Calculations on In2AlSb3 [Cmc2_1, No. 36] with DFT (PBEsol) yield an a-axis length of 5.889 Å, a unit-cell parameter b of 6.157 Å, a c-axis length of 16.94 Å, a theoretical density of 6.726 g/cc, an average nearest-neighbor distance ⟨d_NN⟩ of 2.918 Å and a shortest interatomic distance of 2.845 Å.
With DFT (PBEsol), we obtain for Ba2Pd4Sn3Bi [C222, No. 21] an a-axis length of 6.783 Å, a unit-cell parameter b of 6.785 Å and a c-axis length of 10.55 Å.
Calculations on Hf4SSe3Te4 [Pm, No. 6] with rVV10 yield an a-axis length of 6.714 Å, a unit-cell parameter b of 3.891 Å and a c-axis length of 13.11 Å.
Calculations on Hg replacing Al in Mg4AlSn [P4/mmm, No. 123] (1 in every 4 substituted) with r2SCAN meta-GGA yield an a-axis length of 4.694 Å, a c-axis length of 6.774 Å, a mean dopant-site bond length (CN = 8) of 2.876 Å and a relative variation of the volume per atom of -0.183 %.
With r2SCAN meta-GGA, we obtain for In replacing Hg in CdHg2S3 [Cmc2_1, No. 36] (1 in every 12 substituted) an a-axis length of 12.56 Å, a unit-cell parameter b of 7.255 Å, a c-axis length of 6.865 Å, a mean dopant-site bond length (CN = 4) of 2.502 Å and a relative variation of the volume per atom of 0.943 %.
Calculations on Ag replacing Pd in Nb2Pd [P4/nmm, No. 129] (1 in every 8 substituted) with r2SCAN meta-GGA yield an a-axis length of 3.306 Å, a c-axis length of 9.385 Å, a mean dopant-site bond length (CN = 14) of 2.981 Å and a relative variation of the volume per atom of 0.551 %.
With r2SCAN meta-GGA, we obtain for IrPtCuAl [F-43m, No. 216] an a-axis length of 5.986 Å.
With HSE06 hybrid DFT, we obtain for Au substituting for Pt in Rb3PtH5 [P4/mbm] (1 in 4) an a-axis length of 7.965 Å, a c-axis length of 5.937 Å, a mean dopant-site bond length (CN = 4) of 1.625 Å and a relative variation of the volume per atom of 3.277 %.
Calculations on vanadium replacing Mo in TiMo2AlC2 [P6_3/mmc, No. 194] (25% V doping) with r2SCAN meta-GGA yield an a-axis length of 2.978 Å, a c-axis length of 18.58 Å, a mean dopant-site bond length (CN = 3) of 2.023 Å and a relative variation of the volume per atom of -1.524 %.
Calculations on Ge replacing vanadium in Cu3V2O8 [P-1, No. 2] (1 in every 4 substituted) with HSE06 hybrid DFT yield an a-axis length of 5.060 Å, a unit-cell parameter b of 5.614 Å, a c-axis length of 6.503 Å, a mean dopant-site bond length (CN = 4) of 1.761 Å and a relative variation of the volume per atom of -3.005 %.
With r2SCAN meta-GGA, we obtain for LaScPd2 [P4/mmm] an a-axis length of 3.422 Å, a c-axis length of 7.169 Å, a theoretical density of 7.845 g/cc, an average nearest-neighbor distance ⟨d_NN⟩ of 2.929 Å and a shortest interatomic distance of 2.836 Å.
Calculations on Cl replacing S (site 3 of 3) in Cd3S2Te [Fdd2, No. 43] (1 in every 8 substituted) with r2SCAN meta-GGA yield an a-axis length of 8.671 Å, a unit-cell parameter b of 26.13 Å, a c-axis length of 12.33 Å, a mean dopant-site bond length (CN = 4) of 2.814 Å and a relative variation of the volume per atom of 2.781 %.
With r2SCAN meta-GGA, we obtain for Sn replacing Al (site 4 of 6) in AgCu3Al6 [P3m1, No. 156] (1 in every 24 substituted) an a-axis length of 4.194 Å, a c-axis length of 10.23 Å, a mean dopant-site bond length (CN = 6) of 2.654 Å and a relative variation of the volume per atom of 1.831 %.
Calculations on Fe substituting for Ta in Ta2O5 [Cmmm] (1 in 8) with r2SCAN meta-GGA yield an a-axis length of 3.821 Å, a unit-cell parameter b of 12.85 Å, a c-axis length of 3.815 Å, a mean dopant-site bond length (CN = 6) of 1.865 Å and a relative variation of the volume per atom of -2.926 %.
With DFT (PBEsol), we obtain for a (110) surface slab of Ta8Rh (~14 Å thick) an a-axis length of 3.305 Å, a unit-cell parameter b of 13.65 Å, an average nearest-neighbor distance ⟨d_NN⟩ of 2.758 Å and a thickness d from the bottommost to the topmost atom of 11.26 Å.
With HSE06 hybrid DFT, we obtain for CsBr2 [C2/m, No. 12] an a-axis length of 9.408 Å, a unit-cell parameter b of 6.860 Å, a c-axis length of 8.978 Å, a theoretical density of 3.356 g/cc, an average nearest-neighbor distance ⟨d_NN⟩ of 2.998 Å and a β (conventional cell) of 89.58 degrees.
Calculations on PuOI [P4/nmm, No. 129] with rev-vdW-DF2 yield an a-axis length of 3.980 Å, a c-axis length of 9.091 Å, a theoretical density of 8.922 g/cc, an average nearest-neighbor distance ⟨d_NN⟩ of 2.657 Å and a mean layer spacing of 9.091 Å. In experiments on it, a = 4.042, c = 9.169 Å (PbFCl type) and the density is 8.46 g/cm³ (tetragonal, 293 K).
With r2SCAN meta-GGA, we obtain for Pt substituting for Co (4-fold site) in FeCo6P4 [P-6m2] (1 in 18) (remark: not the ground state) an a-axis length of 6.559 Å, a c-axis length of 3.285 Å, a mean dopant-site bond length (CN = 4) of 2.367 Å and a relative variation of the volume per atom of 1.987 %.
With r2SCAN meta-GGA, we obtain for GaAl3N4 [Cc, No. 9] an a-axis length of 10.78 Å, a unit-cell parameter b of 6.223 Å and a c-axis length of 5.392 Å.
With r2SCAN+D3(BJ), we obtain for Sb replacing Se in Hf2SeTe3 [P-3m1, No. 164] (1 in every 6 substituted) an a-axis length of 7.807 Å, a c-axis length of 6.747 Å, a mean dopant-site bond length (CN = 3) of 2.866 Å and a relative variation of the volume per atom of 0.574 %.
Calculations on F replacing S (site 3 of 4) in 8H-ZnS (12.5% F doping) with r2SCAN meta-GGA yield an a-axis length of 3.805 Å, a c-axis length of 24.43 Å, a mean dopant-site bond length (CN = 4) of 2.208 Å and a relative variation of the volume per atom of -2.278 %.
With r2SCAN+rVV10, we obtain for HgS [C2, No. 5] an a-axis length of 14.42 Å, a unit-cell parameter b of 8.318 Å and a c-axis length of 9.534 Å.
With r2SCAN meta-GGA, we obtain for Cd replacing Ga in Mg2Zn3Ga4 [Fmmm, No. 69] (1 in every 16 substituted) an a-axis length of 5.169 Å, a unit-cell parameter b of 8.565 Å, a c-axis length of 14.07 Å, a mean dopant-site bond length (CN = 13) of 3.034 Å and a relative variation of the volume per atom of 0.730 %.
With r2SCAN+D3(BJ), we obtain for Zr substituting for Ti in 1T-TiTe2 [P-3m1] (1 in 9) an a-axis length of 3.800 Å, a c-axis length of 6.586 Å, a mean dopant-site bond length (CN = 6) of 2.858 Å and a relative variation of the volume per atom of 1.621 %.